Calculated properties

At the r²SCAN level, BaLaNi₂P₂ in P-3m1, no. 164 shows an electric field gradient (EFG) V_zz at phosphorus nuclei of -2.27 ×10²¹ V/m² and an asymmetry parameter of the electric field gradient at P of 0.00. At the r²SCAN level, Sr2RhAgC in P4/mmm shows an electronic DOS at the Fermi energy of 0.32 per eV per atom. According to r²SCAN, TlAg₆O₈(NO₃) in Fmm2, no. 42 has an unscreened intraband plasma energy of 1.79 eV, an unscreened plasma energy (minimum over polarisation directions) of 1.71 eV, an energy of the lowest plasmon mode of 1.19 eV, a width of the transparency window above the plasmon of 0.00 eV, a total solar absorptance of an opaque surface of 67 % and a daylight transmission at 10 nm thickness of 43 %. According to r2SCAN+rVV10, AgClF₂ in P-1, no. 2 has a hole eff. mass (10° from [110]) of 4.8 mₑ and a hole eff. mass (15° from [1−1−1]) of 12 mₑ. At the r²SCAN level, kappa-phase Hf₉W₄Ni shows a mean Hf Bader volume of 17.8 Å3, a mean W Bader volume of 23.3 Å3 and a mean Ni Bader volume of 21.9 Å3. At the r2SCAN+U level, Li₃Mg₂WO₆ in C2/m, no. 12 shows a number of 5d electrons per tungsten atom in filled states of 3.3, a normalized first moment of the occupied W 5d projected density of states about the VBM of -5.34 eV, a number of 2p electrons per oxygen atom in filled states of 5.2 and a normalized first moment of the occupied O 2p projected density of states about the VBM of -4.12 eV. At the r2SCAN+rVV10 shifted to the HSE06 gap level, Na₂C₆O₆S₂Cl₄·2H₂O in P2₁/c, no. 14 shows a long-wavelength refractive index of 1.77, an ε_∞ of 3.13, a n(589 nm) of 1.81, a birefringence in the long-wavelength limit of 0.090, a birefringence value (Δn) at λ = 589 nm of 0.106 and a V_d of 23. At the r²SCAN level, GdCo₃B₂ in P6/mmm, no. 191 shows a total magnetic moment per atom of 0.00 μB/atom. In experiments on it, the saturation moment per atom is 1.07 μB. At the r2SCAN+U level, ScHfWO6 in P42nm shows an effective mass of electrons of 2.90 mₑ. According to r2SCAN+rVV10, CaFeSi in Cmme, no. 67 has a number of 3d electrons per iron atom in filled states of 6.8, a mean energy of the filled iron 3d states measured from the Fermi level of -2.53 eV, a number of 3p electrons per silicon atom in filled states of 3.8 and a mean energy of the filled silicon 3p states measured from the Fermi level of -2.69 eV. According to r²SCAN, MgRh4Zn2Al in P4/mmm has an electric field gradient (EFG) V_zz at aluminum nuclei of 0.06 ×10²¹ V/m², an asymmetry parameter of the electric field gradient at Al of 0.00, a magnitude of e²qQ/h at the Al site of 0.197 MHz and a highest Al NQR frequency of 0.059 MHz. According to r²SCAN, Zr3AgN in Pm-3m has a nearest-neighbour Zr–N distance of 2.23 Å and a nearest-neighbour Zr–Ag distance of 3.16 Å. According to r2SCAN + spin-orbit coupling, C₁₅H₁₄N₂ in Fdd2, no. 43 has a VB spin splitting of 0.00 meV and a spin-splitting energy ΔE (CB) of 0.00 meV. At the r²SCAN level, Cr₃Ru in P4/mmm, no. 123 shows a magnetic moment at the Ru site of -0.32 μ_B. According to r2SCAN+rVV10, Ba₃Pd₄Bi₂ in C2/m, no. 12 has a C11 of 72.1 GPa, a C12 of 32.1 GPa, a C13 of 41.5 GPa, a C22 of 108 GPa, a C23 of 49.8 GPa and a C33 of 82.9 GPa. At the r²SCAN level, LiBi₂TaS₆ in R3, no. 146 shows a conduction-band effective mass parallel to the ab plane of 1.6 mₑ and a m_e* along c of 0.61 mₑ.